DFT results

With DD-r2SCAN, we obtain for La on Hf's site next to N on O's site in HfZrO4 (space group Pc) (an ordered alloy, in its lowest form at each charge) (remark: the pair may not be bound; not checked against measurements) a lowest principal value of the force dipole tensor at defect charge q = -2, Fermi level at the top of the valence band (positive when it dilates the crystal) of 19.2 eV, an elastic dipole P_mid (intermediate eigenvalue, positive for outward expansion of the crystal), charge -2, EF = VBM of 27.4 eV and a largest principal value of the elastic dipole tensor in charge state -2 with the Fermi level at the VBM (positive for lattice expansion) of 33.7 eV.
Calculations on Mg on Ge's site in alpha-quartz GeO2 (space group P3121) (in its lowest form at each charge) with r²SCAN (remark: not checked against measurements) yield a lowest principal value of the force dipole tensor at defect charge q = -2, Fermi level at the top of the valence band (positive when it dilates the crystal) of -0.7 eV, an elastic dipole P_mid (intermediate eigenvalue, positive for outward expansion of the crystal), charge -2, EF = VBM of 0.6 eV and a largest principal value of the elastic dipole tensor in charge state -2 with the Fermi level at the VBM (positive for lattice expansion) of 3.1 eV.
Calculations on the complex formed by substitutional Na on the Mg site and substitutional Na on the Mg site (Na(Mg)–Na(Mg)) in MgO (in its lowest form at each charge) with HSE (remark: the pair may not be bound; not checked against measurements) yield a lowest principal value of the force dipole tensor at defect charge q = -2, Fermi level at the top of the valence band (positive when it dilates the crystal) of 12.5 eV, an elastic dipole P_mid (intermediate eigenvalue, positive for outward expansion of the crystal), charge -2, EF = VBM of 13.1 eV and a largest principal value of the elastic dipole tensor in charge state -2 with the Fermi level at the VBM (positive for lattice expansion) of 14.5 eV.
Calculations on a Ta interstitial (Ta(i)) in InP (in the lowest form on its migration path) with HSE (remark: the same calculation in r2SCAN missed its lab check) yield a lowest principal value of the force dipole tensor at defect charge q = +4, Fermi level at the top of the valence band (positive when it dilates the crystal) of 14.6 eV, an elastic dipole P_mid (intermediate eigenvalue, positive for outward expansion of the crystal), charge +4, EF = VBM of 15.0 eV and a largest principal value of the elastic dipole tensor in charge state +4 with the Fermi level at the VBM (positive for lattice expansion) of 16.6 eV.
Calculations on the complex formed by substitutional vanadium on the Si site and substitutional P on the Si site in 4H-SiC (space group P6_3mc) (in its lowest form at each charge) with r²SCAN (remark: the pair may not be bound; not checked against measurements) yield a lowest principal value of the force dipole tensor at defect charge q = +2, Fermi level at the top of the valence band (positive when it dilates the crystal) of -8.9 eV, an elastic dipole P_mid (intermediate eigenvalue, positive for outward expansion of the crystal), charge +2, EF = VBM of 3.1 eV and a largest principal value of the elastic dipole tensor in charge state +2 with the Fermi level at the VBM (positive for lattice expansion) of 5.7 eV.
Calculations on substitutional Os on the Al site (Os(Al)) in α-Al2O3 (space group R-3c) (in its lowest form at each charge) with HSE (remark: not checked against measurements) yield a lowest principal value of the force dipole tensor at defect charge q = -1, Fermi level at the top of the valence band (positive when it dilates the crystal) of 8.9 eV, an elastic dipole P_mid (intermediate eigenvalue, positive for outward expansion of the crystal), charge -1, EF = VBM of 17.3 eV and a largest principal value of the elastic dipole tensor in charge state -1 with the Fermi level at the VBM (positive for lattice expansion) of 17.3 eV.
Calculations on the complex formed by a H interstitial and substitutional Sr on the La site (H(i)–Sr(La)) in rhombohedral LaAlO3 (in its lowest form at each charge) with HSEsol (remark: rough, as the host's stress is far from linear; the pair may not be bound; not checked against measurements) yield a lowest principal value of the force dipole tensor at defect charge q = -2, Fermi level at the top of the valence band (positive when it dilates the crystal) of -3.1 eV, an elastic dipole P_mid (intermediate eigenvalue, positive for outward expansion of the crystal), charge -2, EF = VBM of 13.4 eV and a largest principal value of the elastic dipole tensor in charge state -2 with the Fermi level at the VBM (positive for lattice expansion) of 16.4 eV.
With r²SCAN, we obtain for the complex formed by substitutional Zr on the Al site and substitutional Ca on the Al site (Zr(Al)–Ca(Al)) in AlN (in its lowest form at each charge) (remark: not checked against measurements) a lowest principal value of the force dipole tensor at defect charge q = -1, Fermi level at the top of the valence band (positive when it dilates the crystal) of 13.1 eV, an elastic dipole P_mid (intermediate eigenvalue, positive for outward expansion of the crystal), charge -1, EF = VBM of 37.0 eV and a largest principal value of the elastic dipole tensor in charge state -1 with the Fermi level at the VBM (positive for lattice expansion) of 39.6 eV.
Calculations on the complex formed by substitutional Y on the Hf site and substitutional Ta on the Hf site (Y(Hf)–Ta(Hf)) in monoclinic HfO2 (space group P2_1/c) (in its lowest form at each charge) with HSE (remark: not checked against measurements) yield a minimum principal component of the elastic dipole tensor for q = 0 (positive = expansive) of 1.8 eV, a median of the three elastic dipole tensor eigenvalues for the defect with charge 0 (positive when the crystal tends to expand) of 4.0 eV and a largest eigenvalue of the defect force-dipole tensor at charge 0 (positive when the defect expands the lattice) of 7.1 eV.
With DD-r2SCAN, we obtain for the complex formed by substitutional Cl on the O site and substitutional Be on the Ga site (Cl(O)–Be(Ga)) in monoclinic Ga2O3 (in its lowest form at each charge) (remark: not checked against measurements) a minimum principal component of the elastic dipole tensor for q = 0 (positive = expansive) of -1.5 eV, a median of the three elastic dipole tensor eigenvalues for the defect with charge 0 (positive when the crystal tends to expand) of -1.1 eV and a largest eigenvalue of the defect force-dipole tensor at charge 0 (positive when the defect expands the lattice) of 9.0 eV.
Calculations on substitutional Rh on the Sn site (Rh(Sn)) in tetragonal rutile SnO2 (in its lowest form at each charge) with DD-r2SCAN (remark: the supercell may bias an open shell's anisotropy; not checked against measurements) yield a minimum principal component of the elastic dipole tensor for q = 0 (positive = expansive) of -7.8 eV, a median of the three elastic dipole tensor eigenvalues for the defect with charge 0 (positive when the crystal tends to expand) of -6.0 eV and a largest eigenvalue of the defect force-dipole tensor at charge 0 (positive when the defect expands the lattice) of -5.8 eV.
Calculations on substitutional Ru on the Ga site (Ru(Ga)) in GaAs (in its lowest form at each charge) with DD-r2SCAN (remark: the spin is unsure) yield a lowest principal value of the force dipole tensor at defect charge q = -1, Fermi level at the top of the valence band (positive when it dilates the crystal) of -5.0 eV, an elastic dipole P_mid (intermediate eigenvalue, positive for outward expansion of the crystal), charge -1, EF = VBM of 1.6 eV and a largest principal value of the elastic dipole tensor in charge state -1 with the Fermi level at the VBM (positive for lattice expansion) of 1.6 eV.
Calculations on substitutional vanadium on the Zr site in baddeleyite (ZrO2) (in its lowest form at each charge) with HSE (remark: the supercell may bias an open shell's anisotropy; not checked against measurements) yield a minimum principal component of the elastic dipole tensor for q = 0 (positive = expansive) of -12.4 eV, a median of the three elastic dipole tensor eigenvalues for the defect with charge 0 (positive when the crystal tends to expand) of -5.9 eV and a largest eigenvalue of the defect force-dipole tensor at charge 0 (positive when the defect expands the lattice) of -0.5 eV.
Calculations on the complex formed by a substitutional Zn impurity and a substitutional Sb impurity (Zn(Si)–Sb(Si)) in Si (in its lowest form at each charge) with HSE yield a lowest principal value of the force dipole tensor at defect charge q = -1, Fermi level at the top of the valence band (positive when it dilates the crystal) of 7.3 eV, an elastic dipole P_mid (intermediate eigenvalue, positive for outward expansion of the crystal), charge -1, EF = VBM of 8.5 eV and a largest principal value of the elastic dipole tensor in charge state -1 with the Fermi level at the VBM (positive for lattice expansion) of 8.5 eV.
Calculations on the complex formed by substitutional S on the N site and substitutional Be on the Ga site (S(N)–Be(Ga)) in GaN (in its lowest form at each charge) with DD-r2SCAN (remark: not checked against measurements) yield a minimum principal component of the elastic dipole tensor for q = 0 (positive = expansive) of 4.6 eV, a median of the three elastic dipole tensor eigenvalues for the defect with charge 0 (positive when the crystal tends to expand) of 5.1 eV and a largest eigenvalue of the defect force-dipole tensor at charge 0 (positive when the defect expands the lattice) of 8.2 eV.